[GGA-PBEsol] InGa₂NAs₂ in Imm2, Si_Ga center (next to 4 As), with 25% silicon: electronic density of states near the Fermi level (within about 0.4 eV) = 0.194 states/eV per atom